DFT results

In experiments on unstrained NaSbO3 (ilmenite, R-3), the band gap is 3.6 eV. With HSE06@PBE, we obtain for orthorhombic sodium metaantimonate [Cmcm, #63] (uniaxial [010] strain of -2%) a calculated smallest valence-to-conduction band gap at the same k-point of 2.674 eV. Calculations on rhombohedral PbZnTe₂ [R3m, #160] (+2% biaxial strain in (0001), no Poisson relaxation) with GW (G0W0 from r2SCAN) yield a calculated smallest valence-to-conduction band gap at the same k-point of 1.371 eV. With LAK, we obtain for monoclinic InAlTe₂ [Cm, #8] (uniaxial [100] strain of +3%) a calculated smallest valence-to-conduction band gap at the same k-point of 0.974 eV. Calculations on monoclinic AgNCO [Pm, #6] with r2SCAN50 yield a calculated smallest valence-to-conduction band gap at the same k-point of 5.952 eV and a median optical transition energy of 9.976 eV. With DSH, we obtain for monoclinic Sn₄H₈N₂S₂ [C2/c, #15] (+2% biaxial strain in (001), no Poisson relaxation) a calculated smallest valence-to-conduction band gap at the same k-point of 3.910 eV. Calculations on orthorhombic Cu₂SnTe₃ [Imm2, #44] (under 3 GPa pressure) with HSE06 (remark: doubtful) yield a calculated smallest valence-to-conduction band gap at the same k-point of 0.413 eV. With SCAN0, we obtain for trigonal AlGaN₂ [P3m1, #156] (+2.4% uniaxial deformation along [112̄0], cell otherwise fixed) a calculated smallest valence-to-conduction band gap at the same k-point of 4.542 eV. With HSE06, we obtain for orthorhombic CsAuHgSe₂ [Cmme, #67] (constrained to the CsAuHgS₂ lattice) a calculated smallest valence-to-conduction band gap at the same k-point of 2.233 eV. With HSE06, we obtain for tetragonal Mg₂HgZnS₄ [I4̄2m, #121] a calculated smallest valence-to-conduction band gap at the same k-point of 2.816 eV and a hole conductivity effective mass (directional harmonic mean) of 0.498 m₀. With HSE06, we obtain for trigonal CsLiZrF₆ [P312, #149] (biaxially strained by -3% in the (0001) plane) a calculated smallest valence-to-conduction band gap at the same k-point of 9.171 eV, a hole conductivity effective mass (directional harmonic mean) of 1.980 m₀, a strain energy per atom of 6.711 meV atom⁻¹ and an average in-plane stress (tensile positive) of -1.658 GPa. With SCAN0, we obtain for Cu2CdO4 [I41/a] (+3% biaxial strain in the (001) plane, other dimensions held) a calculated smallest valence-to-conduction band gap at the same k-point of 2.663 eV. With r2SCAN, we obtain for PtZnPb2O6 [R3] a calculated smallest valence-to-conduction band gap at the same k-point of 0.832 eV. Calculations on trigonal Cd₂Mg₆S₅Te₃ [P3m1, #156] (biaxially strained by -1% in the (0001) plane) with HSE06 yield a calculated smallest valence-to-conduction band gap at the same k-point of 1.310 eV, a hole conductivity effective mass (directional harmonic mean) of 0.373 m₀, a strain energy per atom of 1.585 meV atom⁻¹ and an average in-plane stress (tensile positive) of -0.888 GPa. Calculations on trigonal Mg₄Zn₄S₇Se [P3m1, #156] with PBEsol+D3(BJ) yield a calculated smallest valence-to-conduction band gap at the same k-point of 1.895 eV. With WC, we obtain for hexagonal K₆AsBi [P6̄m2, #187] (biaxially strained by -0.5% in the (101̄0) plane) (remark: doubtful: the gap is so narrow that the bands may be crossed or inverted) a calculated smallest valence-to-conduction band gap at the same k-point of 0.183 eV. Calculations on orthorhombic Cs₄Au₂AsSb [Amm2, #38] with LDA yield a calculated smallest valence-to-conduction band gap at the same k-point of 1.009 eV. Calculations on CdHgSeTe [Pmm2] (+1% biaxial strain in the (010) plane) with HSE06 yield a calculated smallest valence-to-conduction band gap at the same k-point of 0.404 eV. Calculations on HfGeO4 [I41/a] with HSE06 yield a calculated smallest valence-to-conduction band gap at the same k-point of 6.326 eV and a median optical transition energy of 11.58 eV. With PBE0, we obtain for orthorhombic CdHg₃PbSe₅ [Imm2, #44] a calculated smallest valence-to-conduction band gap at the same k-point of 1.125 eV. With PBEsol, we obtain for tetragonal Mg₂CuGaSe₄ [I4̄, #82] (under 6 GPa pressure) a calculated smallest valence-to-conduction band gap at the same k-point of 1.375 eV. Calculations on monoclinic Sr₅BiPO₂ [Cm, #8] with PBEsol+D3(BJ) yield a calculated smallest valence-to-conduction band gap at the same k-point of 1.050 eV. With optB88-vdW, we obtain for monoclinic BaSeP₂O₈ [C2/m, #12] (biaxially strained by -3% in the (001) plane) a calculated smallest valence-to-conduction band gap at the same k-point of 3.220 eV. Calculations on trigonal TiSn₃SSe₇ [P3m1, #156] (+1.5% biaxial strain in (0001), no Poisson relaxation) with HSE06+D3 yield a calculated smallest valence-to-conduction band gap at the same k-point of 1.044 eV, a strain energy per atom of 5.118 meV atom⁻¹ and an average in-plane stress (tensile positive) of 2.014 GPa. With HSE06, we obtain for cubic Ca₂ScBiO₆ [Fm3̄m, #225] a calculated smallest valence-to-conduction band gap at the same k-point of 4.178 eV.